Computed values

Compound & Space group & System & Theory & Defect formation energy [eV] \\
\hline
Al1 N4 Sc3 & Pm3̄m, #221 & Liᵢ×, 32-atom simulation cell, with respect to the elemental phases & DFT (PBE) & 2.39 \\